{"compound": "product adduct of WHCl4 and SiCl(NH2)3 resulting from the gas-phase reaction between WCl5 and SiH(NH2)3", "system": "doublet; second reactant: a molecular model of a hydride on nitride; surface modeled: silicon nitride", "method": "ωB97X-D3(BJ)", "ΔS(298 K, 1 bar) relative to separated reactants [J/(mol K)]": -175.7, "W–N bond length (additional bond between the reactants) [Å]": 2.29, "W-N MBO (additional reactant–reactant bond)": 0.47, "sum of Hirshfeld charges on the atoms of the first reactant [e]": -0.28, "fragment spin population of reactant 1": 0.99}
{"compound": "the gas-phase ion-pair formation e⁻ + SiH3SiH → Si(SiH3)⁺ + H⁻ + e⁻", "method": "CCSD(T)//ωB97X-D3(BJ)", "remark": "not checked against measurements", "0 K thermochemical threshold energy [eV]": 10.12}
{"compound": "cubic diamond (C)", "system": "H interstitial defect complexed with interstitial C (H_i–C_i), most favourable atomic arrangement for each defect charge", "method": "DD-r2SCAN", "Ω_rel at q = 0 [Å3]": 12.7, "lower bound over defect orientations of the formation energy change per unit tensile biaxial strain in the (001) plane, defect charge 0 [meV/%]": -843, "upper bound over defect orientations of the formation energy change per unit tensile biaxial strain in the (001) plane, defect charge 0 [meV/%]": -304, "rate of change of the formation energy with uniaxial-stress tensile strain along [110], q = 0, lowest value over orientations [meV/%]": -438, "dE_f/dε for uniaxial stress ∥ [110] (ε > 0 in tension, q = 0, max. over orientations) [meV/%]": -149}
{"compound": "Au", "space_group": "Fm-3m", "system": "freestanding 3.1-nm-thick (100)-oriented thin film, 15 atomic layers thick, [001] transport direction, T = 300 K", "method": "PBEsol on rescaled r2SCAN geometries", "remark": "not checked against measurements", "Sharvin conductance per width GSh/W at a Fermi-level offset of -0.2 eV [G₀/nm]": 32.4, "Sharvin conductance per width GSh/W at a Fermi-level offset of -0.1 eV [G₀/nm]": 32.5, "Sharvin conductance per width GSh/W at a Fermi-level offset of +0.1 eV [G₀/nm]": 33.8, "Sharvin conductance per width GSh/W at a Fermi-level offset of +0.2 eV [G₀/nm]": 34.5}